* Ag2Mg6La (space group P4/mmm): r²SCAN maximum ρλ over the transport axes 19.6 ×10⁻¹⁶ Ω m²
* HfPtAl (space group P-62c): r²SCAN maximum ρλ over the transport axes 53.6 ×10⁻¹⁶ Ω m²
* Ag2Ba4O (space group I4/mmm): r²SCAN maximum ρλ over the transport axes 51.3 ×10⁻¹⁶ Ω m²
* Pt12PdFe3 (space group P4/mmm): r²SCAN maximum ρλ over the transport axes 15.2 ×10⁻¹⁶ Ω m², spin polarization P of the electric current 12 %
* CrIn2S4 (space group Imma): r²SCAN maximum ρλ over the transport axes 567 ×10⁻¹⁶ Ω m²
* Al7Ag2YCa2 (space group R-3m): r²SCAN maximum ρλ over the transport axes 30.5 ×10⁻¹⁶ Ω m²
* Sn8NiLa4 (space group Pmm2): r²SCAN maximum ρλ over the transport axes 148 ×10⁻¹⁶ Ω m²
* Ba2Zn4Ge3Bi (space group P-4m2): r²SCAN maximum ρλ over the transport axes 210 ×10⁻¹⁶ Ω m²
* SnZn5Sc6 (space group Cmmm): r²SCAN maximum ρλ over the transport axes 22.9 ×10⁻¹⁶ Ω m²
* In7GaBi2 (space group C2/c): r2SCAN+rVV10 maximum ρλ over the transport axes 23.2 ×10⁻¹⁶ Ω m²
* Ti2Pd3Al (space group Cmmm): r²SCAN maximum ρλ over the transport axes 28.7 ×10⁻¹⁶ Ω m²
* Sn2AuAgLa2 (space group P3m1): r²SCAN maximum ρλ over the transport axes 593 ×10⁻¹⁶ Ω m²
* HfZrGe2Sb2 (space group P4mm): r²SCAN maximum ρλ over the transport axes 55.1 ×10⁻¹⁶ Ω m²
* MnPb2SbO8 (space group C2/m): r²SCAN maximum ρλ over the transport axes 275 ×10⁻¹⁶ Ω m²
* Bi2CuLa (space group P4/nmm): r2SCAN+rVV10 maximum ρλ over the transport axes 65.4 ×10⁻¹⁶ Ω m²
* La4IrPtSe2 (space group P2/m): r2SCAN+rVV10 maximum ρλ over the transport axes 26.6 ×10⁻¹⁶ Ω m²